Relaxed structures from a DFT study of an adatom of Cs on free-standing monolayer h-BN

They can include metastable forms and reference structures, such as a clean host or a free molecule. Learned potentials proposed many of the starting structures, and made any amorphous part.

A slab (B81CsN81, charge +1), relaxed in r2SCAN+rVV10:
163
Lattice="22.4948 0 0 -11.2474 19.4811 0 0 0 16" pbc="T T F"
B 5.003 0.003 6.444
B 7.5 0.002 6.427
B 9.996 0.002 6.427
B 12.493 0.003 6.446
N 5 1.444 6.442
N 7.498 1.444 6.426
N 9.997 1.444 6.427
N 12.496 1.444 6.444
B 3.754 2.168 6.45
B 6.251 2.167 6.43
B 8.748 2.166 6.423
B 11.245 2.167 6.431
N 3.75 3.608 6.443
N 6.249 3.608 6.427
N 8.748 3.608 6.421
N 11.247 3.608 6.428
N 13.746 3.608 6.445
B 2.503 4.332 6.445
B 5.001 4.331 6.43
B 7.499 4.33 6.421
B 9.997 4.33 6.422
B 12.494 4.331 6.431
B 14.992 4.332 6.447
N -2.5 5.772 6.447
N 0 5.772 6.444
N 2.5 5.773 6.436
N 4.999 5.773 6.427
N 7.498 5.773 6.421
N 9.997 5.773 6.422
N 12.496 5.773 6.428
N 14.996 5.773 6.437
N 17.495 5.772 6.445
B -3.75 6.496 6.438
B -1.249 6.496 6.437
B 1.252 6.496 6.434
B 3.751 6.495 6.428
B 6.249 6.494 6.423
B 8.748 6.493 6.422
B 11.246 6.494 6.424
B 13.745 6.495 6.429
B 16.244 6.496 6.434
N -3.75 7.936 6.426
N -1.25 7.936 6.426
N 1.25 7.937 6.426
N 3.75 7.937 6.426
N 6.249 7.937 6.427
N 8.748 7.937 6.428
N 11.247 7.937 6.427
N 13.746 7.937 6.427
N 16.246 7.937 6.427
B -5 8.659 6.422
B -2.5 8.659 6.421
B 0 8.659 6.422
B 2.5 8.658 6.425
B 4.999 8.657 6.428
B 7.498 8.656 6.431
B 9.997 8.656 6.431
B 12.496 8.657 6.428
B 14.996 8.658 6.425
N -4.999 10.102 6.418
N -2.5 10.101 6.416
N 0 10.102 6.419
N 2.5 10.102 6.426
N 4.999 10.101 6.436
N 7.498 10.101 6.444
N 9.997 10.101 6.443
N 12.497 10.101 6.436
N 14.996 10.101 6.426
B -6.249 10.823 6.422
B -3.749 10.823 6.415
B -1.25 10.823 6.415
B 1.25 10.823 6.422
B 3.749 10.821 6.434
B 6.248 10.819 6.446
B 11.248 10.819 6.445
B 13.747 10.821 6.433
N -6.249 12.266 6.425
N -3.75 12.267 6.415
N -1.25 12.267 6.416
N 1.25 12.267 6.426
N 3.75 12.266 6.444
N 13.746 12.266 6.443
B -7.497 12.986 6.436
B -4.998 12.988 6.42
B -2.5 12.988 6.415
B -0.001 12.988 6.421
B 2.498 12.986 6.438
N -7.499 14.431 6.444
N -5 14.431 6.425
N -2.5 14.431 6.418
N 0 14.431 6.426
N 2.5 14.431 6.447
B -6.247 15.152 6.435
B -3.749 15.153 6.421
B -1.25 15.153 6.422
B 1.248 15.152 6.437
N -6.249 16.596 6.442
N -3.749 16.596 6.425
N -1.25 16.596 6.425
N 1.25 16.596 6.444
B -4.997 17.318 6.432
B -2.5 17.318 6.423
B -0.002 17.318 6.434
N -4.999 18.761 6.434
N -2.5 18.761 6.425
N 0 18.761 6.436
B 0.011 0.007 6.502
B 2.507 0.004 6.474
B 14.988 0.004 6.477
B 17.485 0.007 6.506
B 19.995 0.009 6.494
N 0.001 1.444 6.5
N 2.501 1.444 6.47
N 14.995 1.444 6.474
N 17.495 1.444 6.502
N 19.995 1.444 6.507
B -1.245 2.172 6.489
B 1.257 2.17 6.475
B 13.742 2.168 6.452
B 16.239 2.17 6.478
B 18.741 2.172 6.49
N -1.249 3.608 6.475
N 1.251 3.608 6.462
N 16.245 3.608 6.464
N 18.745 3.608 6.476
B -2.5 4.334 6.463
B 0.003 4.333 6.458
B 17.492 4.333 6.46
B 8.748 10.817 6.451
N 6.249 12.265 6.463
N 8.748 12.265 6.472
N 11.247 12.265 6.462
B 4.997 12.983 6.459
B 7.497 12.979 6.476
B 9.998 12.979 6.475
B 12.499 12.983 6.457
N 4.999 14.431 6.475
N 7.498 14.43 6.5
N 9.997 14.43 6.499
N 12.496 14.431 6.472
B 6.244 15.145 6.489
B 8.748 15.14 6.503
B 11.251 15.145 6.486
B -8.745 15.15 6.46
B 3.745 15.15 6.463
N -8.748 16.596 6.472
N 3.749 16.596 6.475
N 6.248 16.595 6.507
N 8.748 16.596 6.535
N 11.247 16.595 6.504
B -9.989 17.317 6.486
B -7.493 17.318 6.456
B 2.494 17.318 6.459
B 4.99 17.317 6.49
B 7.49 17.313 6.494
B 10.005 17.312 6.491
N -9.997 18.761 6.498
N -7.498 18.761 6.46
N 2.499 18.761 6.464
N 4.998 18.761 6.502
N 7.499 18.76 6.538
N 9.997 18.76 6.534
Cs 8.775 18.028 9.585

A slab (B81CsN81, net moment 1 μB), relaxed in r2SCAN+rVV10:
163
Lattice="22.4948 0 0 -11.2474 19.4811 0 0 0 16" pbc="T T F"
B 2.502 0 6.306
B 5 0 6.324
B 7.499 0 6.334
B 9.998 0 6.338
B 12.497 0 6.335
B 14.996 0 6.325
B 17.494 0 6.306
N 0 1.442 6.305
N 2.5 1.443 6.307
N 4.999 1.443 6.324
N 7.499 1.443 6.335
N 9.998 1.443 6.339
N 12.498 1.443 6.336
N 14.997 1.443 6.326
N 17.496 1.443 6.309
N 19.997 1.442 6.305
B -1.249 2.168 6.287
B 1.254 2.166 6.307
B 3.751 2.165 6.318
B 6.25 2.164 6.331
B 8.749 2.164 6.338
B 11.248 2.164 6.339
B 13.747 2.164 6.333
B 16.245 2.165 6.321
B 18.742 2.166 6.309
N -1.249 3.607 6.296
N 1.251 3.607 6.308
N 3.75 3.607 6.322
N 6.249 3.607 6.333
N 8.748 3.607 6.339
N 11.248 3.607 6.34
N 13.747 3.607 6.336
N 16.246 3.607 6.326
N 18.746 3.607 6.311
B -2.501 4.33 6.309
B 0.002 4.33 6.307
B 2.502 4.33 6.319
B 5 4.329 6.33
B 7.499 4.329 6.337
B 9.998 4.329 6.34
B 12.497 4.329 6.339
B 14.996 4.329 6.334
B 17.495 4.33 6.322
N -2.499 5.771 6.318
N 0.001 5.771 6.317
N 2.5 5.772 6.324
N 4.999 5.772 6.333
N 7.499 5.772 6.339
N 9.998 5.772 6.341
N 12.497 5.772 6.341
N 14.997 5.772 6.336
N 17.496 5.772 6.328
B -3.749 6.494 6.327
B -1.249 6.493 6.322
B 1.251 6.494 6.325
B 3.75 6.494 6.331
B 6.249 6.493 6.337
B 8.749 6.493 6.341
B 11.248 6.493 6.341
B 13.747 6.493 6.34
B 16.246 6.494 6.335
N -3.749 7.936 6.333
N -1.249 7.936 6.33
N 1.25 7.936 6.331
N 3.75 7.936 6.335
N 6.249 7.936 6.338
N 8.748 7.936 6.34
N 11.248 7.936 6.341
N 13.747 7.936 6.34
N 16.247 7.936 6.337
B -4.999 8.658 6.337
B -2.499 8.658 6.334
B 0.001 8.658 6.333
B 2.5 8.658 6.335
B 4.999 8.658 6.337
B 7.499 8.658 6.339
B 9.998 8.658 6.34
B 12.497 8.658 6.341
B 14.997 8.658 6.34
N -4.998 10.101 6.339
N -2.499 10.101 6.337
N 0 10.101 6.337
N 2.5 10.101 6.337
N 4.999 10.101 6.338
N 7.499 10.101 6.338
N 9.998 10.101 6.338
N 12.498 10.101 6.339
N 14.997 10.101 6.339
B -6.248 10.822 6.339
B -3.749 10.822 6.339
B -1.249 10.822 6.338
B 1.25 10.822 6.338
B 3.75 10.822 6.337
B 6.249 10.822 6.337
B 8.748 10.822 6.336
B 11.248 10.822 6.337
B 13.747 10.822 6.338
N -6.248 12.265 6.337
N -3.749 12.265 6.339
N -1.249 12.265 6.339
N 1.25 12.265 6.338
N 3.75 12.265 6.336
N 6.249 12.265 6.333
N 8.748 12.265 6.331
N 11.248 12.265 6.332
N 13.747 12.265 6.335
B -7.498 12.987 6.334
B -4.998 12.987 6.338
B -2.499 12.987 6.339
B 0 12.987 6.339
B 2.5 12.987 6.337
B 4.999 12.987 6.333
B 7.499 12.986 6.329
B 9.998 12.986 6.329
B 12.498 12.986 6.331
N -7.498 14.43 6.33
N -4.999 14.43 6.336
N -2.499 14.43 6.339
N 0.001 14.43 6.339
N 2.5 14.43 6.335
N 5 14.43 6.328
N 7.499 14.43 6.321
N 9.998 14.43 6.32
N 12.497 14.43 6.323
B 8.748 15.15 6.316
B 11.248 15.15 6.317
B -8.748 15.151 6.323
B -6.248 15.151 6.331
B -3.749 15.151 6.337
B -1.249 15.151 6.339
B 1.25 15.151 6.337
B 3.75 15.151 6.33
B 6.249 15.151 6.322
N -8.748 16.594 6.315
N -6.248 16.595 6.328
N -3.749 16.595 6.336
N -1.249 16.595 6.338
N 1.25 16.595 6.336
N 3.75 16.595 6.327
N 6.249 16.594 6.313
N 8.749 16.594 6.305
N 11.248 16.594 6.306
B -9.996 17.314 6.306
B -7.498 17.316 6.32
B -4.998 17.316 6.331
B -2.499 17.316 6.337
B 0 17.316 6.337
B 2.5 17.316 6.331
B 4.999 17.316 6.319
B 7.498 17.314 6.304
B 9.998 17.311 6.306
N -9.997 18.759 6.295
N -7.498 18.759 6.315
N -4.999 18.759 6.33
N -2.499 18.759 6.337
N 0 18.759 6.337
N 2.5 18.759 6.331
N 4.999 18.759 6.315
N 7.499 18.759 6.294
N 9.998 18.76 6.304
B -11.243 19.478 6.287
B 8.745 19.478 6.286
Cs 21.23 0.75 9.714

A slab (B81CsN81, net moment 1 μB), relaxed in r2SCAN+rVV10:
163
Lattice="22.4948 0 0 -11.2474 19.4811 0 0 0 16" pbc="T T F"
B 0.004 0.002 6.304
B 2.501 0.001 6.322
B 4.999 0.001 6.336
B 7.498 0.001 6.344
B 9.998 0.001 6.345
B 12.497 0.001 6.339
B 14.995 0.001 6.325
B 17.492 0.002 6.305
B 19.995 0.001 6.267
N 0 1.444 6.307
N 2.5 1.444 6.325
N 4.999 1.444 6.337
N 7.498 1.444 6.344
N 9.998 1.444 6.346
N 12.497 1.444 6.341
N 14.996 1.444 6.328
N 17.496 1.444 6.308
N 19.995 1.442 6.301
B -1.247 2.168 6.306
B 1.252 2.167 6.32
B 3.75 2.166 6.334
B 6.249 2.165 6.342
B 8.748 2.165 6.346
B 11.247 2.165 6.345
B 13.746 2.166 6.338
B 16.244 2.167 6.323
B 18.743 2.168 6.307
N -1.25 3.608 6.315
N 1.25 3.608 6.326
N 3.749 3.608 6.337
N 6.249 3.608 6.344
N 8.748 3.608 6.347
N 11.247 3.608 6.347
N 13.747 3.608 6.341
N 16.246 3.608 6.33
N 18.745 3.608 6.316
B -2.5 4.331 6.321
B 0.001 4.331 6.326
B 2.5 4.33 6.335
B 4.999 4.33 6.342
B 7.498 4.33 6.347
B 9.997 4.33 6.348
B 12.497 4.33 6.346
B 14.996 4.33 6.339
B 17.495 4.331 6.328
N -2.5 5.772 6.331
N 0 5.773 6.333
N 2.5 5.773 6.339
N 4.999 5.773 6.344
N 7.498 5.773 6.348
N 9.998 5.773 6.349
N 12.497 5.773 6.347
N 14.996 5.773 6.343
N 17.496 5.773 6.336
B -3.749 6.494 6.337
B -1.25 6.494 6.336
B 1.25 6.495 6.339
B 3.749 6.494 6.343
B 6.249 6.494 6.346
B 8.748 6.494 6.348
B 11.247 6.494 6.348
B 13.746 6.495 6.346
B 16.246 6.495 6.342
N -3.749 7.937 6.342
N -1.25 7.937 6.341
N 1.25 7.937 6.342
N 3.749 7.937 6.344
N 6.249 7.937 6.346
N 8.748 7.937 6.347
N 11.247 7.937 6.348
N 13.747 7.937 6.347
N 16.246 7.937 6.345
B -4.999 8.659 6.345
B -2.5 8.659 6.344
B 0 8.659 6.343
B 2.499 8.659 6.344
B 4.999 8.659 6.345
B 7.498 8.659 6.346
B 9.998 8.659 6.347
B 12.497 8.659 6.347
B 14.996 8.659 6.347
N -4.999 10.102 6.346
N -2.5 10.102 6.346
N 0 10.102 6.345
N 2.499 10.102 6.344
N 4.999 10.102 6.343
N 7.498 10.102 6.343
N 9.998 10.102 6.343
N 12.497 10.102 6.345
N 14.996 10.102 6.346
B -6.249 10.823 6.346
B -3.749 10.823 6.347
B -1.25 10.823 6.346
B 1.25 10.823 6.345
B 3.749 10.823 6.343
B 6.249 10.823 6.341
B 8.748 10.823 6.341
B 11.247 10.823 6.342
B 13.747 10.823 6.344
N -6.249 12.267 6.345
N -3.749 12.266 6.347
N -1.25 12.266 6.346
N 1.25 12.267 6.344
N 3.749 12.267 6.34
N 6.249 12.266 6.336
N 8.748 12.266 6.335
N 11.247 12.266 6.336
N 13.747 12.267 6.341
B -7.498 12.988 6.341
B -4.999 12.988 6.345
B -2.5 12.988 6.347
B 0 12.988 6.345
B 2.499 12.988 6.341
B 4.999 12.988 6.336
B 7.498 12.987 6.332
B 9.998 12.987 6.332
B 12.497 12.988 6.336
N -7.499 14.431 6.337
N -4.999 14.431 6.344
N -2.5 14.431 6.346
N 0 14.431 6.344
N 2.5 14.431 6.338
N 4.999 14.431 6.329
N 7.498 14.431 6.322
N 9.998 14.431 6.322
N 12.497 14.431 6.328
B 8.748 15.15 6.317
B -8.748 15.152 6.331
B -6.249 15.153 6.34
B -3.749 15.153 6.345
B -1.25 15.153 6.345
B 1.25 15.153 6.34
B 3.749 15.152 6.331
B 6.248 15.151 6.321
B 11.248 15.151 6.32
N -8.748 16.596 6.325
N -6.249 16.596 6.337
N -3.749 16.596 6.344
N -1.25 16.596 6.344
N 1.25 16.596 6.339
N 3.749 16.596 6.326
N 6.249 16.596 6.309
N 8.748 16.595 6.304
N 11.247 16.596 6.308
B -9.997 17.317 6.315
B -7.498 17.317 6.331
B -4.999 17.317 6.341
B -2.5 17.317 6.345
B 0 17.317 6.342
B 2.499 17.317 6.333
B 4.998 17.317 6.316
B 7.497 17.313 6.302
B 9.999 17.313 6.301
N -9.998 18.76 6.31
N -7.498 18.76 6.329
N -4.999 18.76 6.34
N -2.5 18.76 6.345
N 0 18.76 6.342
N 2.499 18.76 6.332
N 4.999 18.76 6.312
N 7.499 18.761 6.299
N 9.997 18.761 6.3
Cs 8.784 19.379 9.733

A slab (B81CsN81, charge +1), relaxed in HSE06:
163
Lattice="22.4557 0 0 -11.2278 19.4472 0 0 0 16" pbc="T T F"
N 8.733 3.601 6.347
B 7.486 4.322 6.348
N 7.486 5.762 6.346
N 9.981 5.762 6.347
B 8.733 6.481 6.348
B -2.495 8.643 6.348
N -4.99 10.083 6.337
N -2.495 10.083 6.33
N 0.001 10.083 6.34
B -6.237 10.803 6.348
B -3.742 10.804 6.329
B -1.247 10.804 6.33
N -3.743 12.245 6.328
N -1.247 12.245 6.33
B -4.989 12.964 6.343
B -2.495 12.965 6.328
B 0 12.964 6.348
N -2.495 14.406 6.337
B -3.742 15.126 6.348
B 4.995 0.002 6.41
B 7.487 0.001 6.368
B 9.979 0.001 6.371
B 12.472 0.002 6.416
N 4.991 1.441 6.404
N 7.486 1.441 6.363
N 9.98 1.441 6.366
N 12.475 1.441 6.41
B 3.748 2.164 6.423
B 6.24 2.162 6.374
B 8.733 2.162 6.355
B 11.226 2.162 6.378
B 13.718 2.164 6.429
N 1.249 3.601 6.449
N 3.744 3.601 6.405
N 6.239 3.601 6.363
N 11.228 3.601 6.367
N 13.722 3.602 6.41
B 0.004 4.325 6.442
B 2.499 4.324 6.413
B 4.993 4.323 6.375
B 9.98 4.322 6.35
B 12.473 4.323 6.378
B 14.967 4.324 6.416
B 17.463 4.325 6.444
N -2.495 5.761 6.415
N 0.001 5.761 6.408
N 2.496 5.762 6.389
N 4.991 5.762 6.364
N 12.475 5.762 6.366
N 14.97 5.762 6.391
N 17.465 5.761 6.41
B -3.743 6.484 6.394
B -1.246 6.484 6.393
B 1.25 6.483 6.385
B 3.745 6.483 6.369
B 6.239 6.482 6.354
B 11.227 6.482 6.355
B 13.721 6.483 6.371
B 16.216 6.484 6.386
N -3.742 7.922 6.361
N -1.247 7.922 6.362
N 1.248 7.922 6.363
N 3.744 7.922 6.364
N 6.238 7.922 6.363
N 8.733 7.922 6.363
N 11.228 7.922 6.363
N 13.723 7.922 6.363
N 16.218 7.922 6.362
B -4.99 8.643 6.351
B 0.001 8.643 6.352
B 2.496 8.643 6.361
B 4.991 8.641 6.369
B 7.486 8.64 6.374
B 9.981 8.64 6.374
B 12.475 8.641 6.368
B 14.97 8.643 6.359
N 2.496 10.083 6.363
N 4.991 10.083 6.389
N 7.486 10.083 6.405
N 9.981 10.083 6.404
N 12.475 10.083 6.385
N 14.97 10.083 6.359
B 1.248 10.803 6.352
B 3.743 10.802 6.385
B 6.238 10.799 6.412
B 8.733 10.798 6.423
B 11.229 10.799 6.41
B 13.723 10.802 6.38
N -6.238 12.245 6.355
N 1.249 12.245 6.361
N 3.744 12.244 6.408
N 6.238 12.243 6.448
N 11.228 12.243 6.445
N 13.722 12.244 6.402
B -7.484 12.963 6.386
B 2.494 12.963 6.393
B 4.989 12.96 6.442
B 12.477 12.96 6.437
N -7.486 14.406 6.407
N -4.991 14.406 6.355
N 0.001 14.406 6.361
N 2.496 14.406 6.415
B -8.729 15.123 6.445
B -6.236 15.125 6.386
B -1.248 15.126 6.351
B 1.246 15.125 6.393
N -6.238 16.567 6.402
N -3.742 16.567 6.359
N -1.247 16.567 6.362
N 1.248 16.567 6.409
B -7.48 17.287 6.437
B -4.988 17.287 6.38
B -2.495 17.287 6.359
B -0.002 17.287 6.386
B 2.49 17.287 6.443
N -7.484 18.728 6.445
N -4.99 18.728 6.385
N -2.495 18.727 6.363
N 0 18.728 6.391
B 0.011 0.006 6.522
B 2.503 0.003 6.473
B 14.963 0.003 6.477
B 17.455 0.006 6.522
B 19.961 0.008 6.521
N 0.002 1.441 6.513
N 2.497 1.441 6.465
N 14.969 1.441 6.469
N 17.465 1.441 6.514
N 19.961 1.441 6.523
B -1.243 2.168 6.498
B 1.255 2.166 6.474
B 16.211 2.166 6.477
B 18.709 2.168 6.499
N -1.247 3.601 6.472
N 16.217 3.601 6.452
N 18.713 3.601 6.473
B -2.495 4.326 6.452
N 8.733 12.243 6.464
B 7.485 12.956 6.474
B 9.982 12.956 6.472
N 4.991 14.405 6.471
N 7.486 14.404 6.512
N 9.98 14.404 6.512
N 12.475 14.405 6.467
B 3.739 15.123 6.451
B 6.234 15.118 6.498
B 8.733 15.113 6.522
B 11.232 15.118 6.497
N -8.732 16.567 6.467
N 3.743 16.567 6.472
N 6.238 16.566 6.523
N 11.229 16.566 6.523
B -9.971 17.286 6.497
B 4.982 17.286 6.499
B 7.478 17.282 6.52
B 9.988 17.282 6.521
N -9.979 18.728 6.512
N 2.495 18.728 6.452
N 4.989 18.728 6.513
N 8.733 16.567 6.566
N 7.486 18.726 6.565
N 9.98 18.727 6.566
Cs 8.72 18.012 9.672

A slab (B81CsN81, net moment 1 μB), relaxed in HSE06:
163
Lattice="22.4557 0 0 -11.2278 19.4472 0 0 0 16" pbc="T T F"
B -0.008 0.024 5.578
B 2.487 0.023 5.578
B 4.982 0.023 5.577
B 7.477 0.023 5.576
B 9.972 0.023 5.575
B 12.467 0.023 5.575
B 14.962 0.023 5.576
B 17.457 0.023 5.577
B 19.952 0.023 5.577
N -0.008 1.464 5.577
N 2.487 1.464 5.577
N 4.982 1.464 5.577
N 7.477 1.464 5.575
N 9.972 1.464 5.575
N 12.467 1.464 5.575
N 14.962 1.464 5.576
N 17.457 1.464 5.576
N 19.952 1.464 5.577
B -1.256 2.184 5.577
B 1.239 2.184 5.577
B 3.735 2.184 5.577
B 6.23 2.184 5.576
B 8.725 2.184 5.575
B 11.22 2.184 5.575
B 13.715 2.184 5.575
B 16.21 2.184 5.576
B 18.705 2.184 5.577
N -1.256 3.624 5.577
N 1.239 3.624 5.577
N 3.734 3.624 5.576
N 6.23 3.624 5.576
N 8.725 3.624 5.575
N 11.22 3.624 5.574
N 13.715 3.624 5.575
N 16.21 3.624 5.575
N 18.705 3.624 5.576
B -2.503 4.345 5.576
B -0.008 4.345 5.577
B 2.487 4.345 5.576
B 4.982 4.345 5.576
B 7.477 4.345 5.575
B 9.972 4.345 5.574
B 12.467 4.345 5.574
B 14.962 4.345 5.575
B 17.457 4.345 5.576
N -2.503 5.785 5.576
N -0.008 5.785 5.576
N 2.487 5.785 5.576
N 4.982 5.785 5.575
N 7.477 5.785 5.575
N 9.972 5.785 5.574
N 12.467 5.785 5.574
N 14.962 5.785 5.574
N 17.457 5.785 5.575
B -3.751 6.506 5.575
B -1.256 6.506 5.576
B 1.239 6.506 5.576
B 3.734 6.506 5.576
B 6.229 6.506 5.575
B 8.725 6.505 5.574
B 11.22 6.505 5.574
B 13.715 6.505 5.574
B 16.21 6.506 5.575
N -3.751 7.946 5.575
N -1.256 7.946 5.575
N 1.239 7.946 5.575
N 3.734 7.946 5.575
N 6.229 7.946 5.575
N 8.725 7.946 5.574
N 11.22 7.946 5.574
N 13.715 7.946 5.574
N 16.21 7.946 5.574
B -4.998 8.666 5.574
B -2.503 8.666 5.575
B -0.008 8.666 5.575
B 2.487 8.666 5.575
B 4.982 8.666 5.575
B 7.477 8.666 5.575
B 9.972 8.666 5.574
B 12.467 8.666 5.574
B 14.962 8.666 5.574
N -4.998 10.107 5.574
N -2.503 10.107 5.575
N -0.008 10.107 5.575
N 2.487 10.107 5.575
N 4.982 10.107 5.575
N 7.477 10.107 5.575
N 9.972 10.107 5.575
N 12.467 10.107 5.574
N 14.962 10.107 5.574
B -6.246 10.827 5.574
B -3.751 10.827 5.574
B -1.256 10.827 5.575
B 1.239 10.827 5.575
B 3.734 10.827 5.575
B 6.229 10.827 5.575
B 8.725 10.827 5.575
B 11.22 10.827 5.575
B 13.715 10.827 5.575
N -6.246 12.268 5.575
N -3.751 12.268 5.575
N -1.256 12.268 5.575
N 1.239 12.268 5.575
N 3.734 12.268 5.575
N 6.23 12.268 5.575
N 8.725 12.268 5.575
N 11.22 12.268 5.575
N 13.715 12.268 5.575
B -7.493 12.988 5.575
B -4.998 12.988 5.575
B -2.503 12.988 5.575
B -0.008 12.988 5.575
B 2.487 12.988 5.575
B 4.982 12.988 5.575
B 7.477 12.988 5.575
B 9.972 12.987 5.575
B 12.467 12.987 5.575
N -7.493 14.428 5.575
N -4.998 14.429 5.575
N -2.503 14.428 5.575
N -0.008 14.428 5.575
N 2.487 14.428 5.575
N 4.982 14.428 5.576
N 7.477 14.428 5.576
N 9.972 14.428 5.576
N 12.467 14.428 5.576
B -8.741 15.149 5.576
B -6.246 15.149 5.576
B -3.751 15.149 5.575
B -1.256 15.149 5.575
B 1.239 15.149 5.575
B 3.734 15.149 5.576
B 6.229 15.149 5.576
B 8.724 15.149 5.576
B 11.22 15.148 5.576
N -8.741 16.589 5.577
N -6.246 16.589 5.576
N -3.751 16.589 5.575
N -1.256 16.589 5.575
N 1.239 16.589 5.575
N 3.734 16.589 5.576
N 6.229 16.589 5.576
N 8.725 16.589 5.577
N 11.22 16.589 5.58
B -9.988 17.31 5.577
B -7.493 17.31 5.577
B -4.998 17.31 5.576
B -2.503 17.31 5.575
B -0.008 17.31 5.575
B 2.487 17.31 5.575
B 4.982 17.31 5.576
B 7.477 17.31 5.577
B 9.971 17.31 5.577
N -9.988 18.75 5.578
N -7.493 18.75 5.577
N -4.998 18.75 5.576
N -2.503 18.75 5.575
N -0.008 18.75 5.575
N 2.487 18.75 5.575
N 4.982 18.75 5.576
N 7.477 18.75 5.577
N 9.972 18.75 5.578
Cs 11.304 16.442 10.426

A slab (B81CsN81, charge -1), relaxed in r2SCAN+rVV10:
163
Lattice="22.4948 0 0 -11.2474 19.4811 0 0 0 16" pbc="T T F"
B 0.001 0.001 5.923
B 19.995 0.001 5.927
N 0 1.443 5.929
N 19.995 1.443 5.932
B -1.25 2.164 5.94
N 8.748 16.595 5.933
N 11.247 16.595 5.931
B -9.998 17.317 5.939
B 7.499 17.317 5.943
B 9.998 17.316 5.925
N -9.998 18.76 5.928
N 7.498 18.76 5.934
N 9.998 18.76 5.924
B 2.498 0 5.951
B 4.997 -0.001 5.983
B 7.497 -0.001 5.999
B 9.998 -0.001 6.003
B 12.498 -0.001 6
B 14.999 -0.001 5.987
B 17.497 0 5.957
N 2.499 1.443 5.954
N 4.999 1.443 5.984
N 7.498 1.443 5.999
N 9.998 1.443 6.002
N 12.497 1.443 6
N 14.997 1.443 5.988
N 17.496 1.443 5.96
B 1.249 2.164 5.951
B 3.747 2.163 5.977
B 6.247 2.164 5.996
B 8.747 2.164 6.002
B 11.248 2.164 6.002
B 13.749 2.164 5.997
B 16.248 2.163 5.981
B 18.747 2.164 5.955
N -1.25 3.608 5.957
N 1.25 3.608 5.965
N 3.749 3.608 5.985
N 6.248 3.608 5.997
N 8.748 3.608 6.001
N 11.247 3.608 6.001
N 13.747 3.608 5.998
N 16.246 3.608 5.988
N 18.746 3.608 5.969
B -2.499 4.327 5.973
B -0.001 4.327 5.971
B 2.498 4.328 5.983
B 4.997 4.328 5.996
B 7.497 4.329 6.001
B 9.998 4.329 6.002
B 12.498 4.329 6.001
B 14.998 4.328 5.997
B 17.498 4.328 5.986
N -2.499 5.772 5.987
N 0 5.772 5.986
N 2.499 5.772 5.993
N 4.999 5.772 6
N 7.498 5.772 6.001
N 9.998 5.772 6.001
N 12.497 5.772 6.001
N 14.997 5.772 6
N 17.496 5.772 5.994
B -3.748 6.493 5.996
B -1.25 6.492 5.992
B 1.249 6.492 5.995
B 3.748 6.493 6
B 6.248 6.494 6.003
B 8.748 6.494 6.002
B 11.248 6.494 6.002
B 13.748 6.494 6.003
B 16.247 6.493 6.001
N -3.749 7.937 6
N -1.25 7.937 5.998
N 1.249 7.937 5.999
N 3.749 7.937 6.003
N 6.248 7.937 6.003
N 8.748 7.937 6.002
N 11.247 7.937 6.002
N 13.747 7.937 6.003
N 16.247 7.937 6.003
B -4.998 8.658 6.004
B -2.499 8.658 6.001
B 0 8.658 6.001
B 2.499 8.658 6.003
B 4.998 8.659 6.004
B 7.498 8.659 6.003
B 9.998 8.66 6.002
B 12.497 8.66 6.004
B 14.997 8.659 6.005
N -4.999 10.102 6.004
N -2.499 10.102 6.002
N 0 10.102 6.001
N 2.499 10.102 6.003
N 4.999 10.102 6.003
N 7.498 10.102 6.001
N 9.998 10.102 5.999
N 12.497 10.102 6.001
N 14.997 10.102 6.004
B -6.249 10.824 6.004
B -3.749 10.823 6.003
B -1.25 10.823 6.002
B 1.25 10.823 6.003
B 3.749 10.824 6.003
B 6.249 10.825 6.001
B 8.748 10.825 5.998
B 11.247 10.825 5.998
B 13.747 10.825 6.001
N -6.248 12.266 6.001
N -3.749 12.266 6.002
N -1.25 12.266 6.001
N 1.25 12.266 6.001
N 3.749 12.266 6
N 6.248 12.266 5.995
N 8.748 12.266 5.987
N 11.247 12.266 5.987
N 13.747 12.266 5.994
B -7.499 12.989 5.996
B -5 12.988 6.002
B -2.5 12.988 6.003
B 0 12.988 6.002
B 2.5 12.988 6.001
B 5 12.989 5.996
B 7.499 12.99 5.986
B 9.998 12.99 5.98
B 12.496 12.99 5.985
N -7.498 14.431 5.987
N -4.999 14.431 5.999
N -2.499 14.43 6.002
N 0 14.43 6.001
N 2.499 14.431 5.999
N 4.999 14.431 5.988
N 7.498 14.431 5.969
N 9.998 14.431 5.958
N 12.497 14.431 5.967
B -8.75 15.154 5.972
B -6.25 15.153 5.992
B -3.75 15.152 6.001
B -1.25 15.152 6.003
B 1.25 15.152 6.001
B 3.751 15.153 5.994
B 6.25 15.154 5.975
B 8.749 15.153 5.955
B 11.247 15.153 5.954
N -8.748 16.595 5.955
N -6.249 16.595 5.986
N -3.749 16.595 6
N -1.25 16.595 6.002
N 1.25 16.595 6
N 3.749 16.595 5.989
N 6.249 16.595 5.96
B -7.5 17.317 5.971
B -5.001 17.317 5.995
B -2.5 17.316 6.003
B 0.001 17.316 6.003
B 2.501 17.317 5.996
B 5.001 17.317 5.975
N -7.498 18.76 5.965
N -4.999 18.759 5.993
N -2.5 18.759 6.002
N 0 18.759 6.002
N 2.499 18.759 5.995
N 4.999 18.76 5.971
Cs 10.101 18.662 10.077
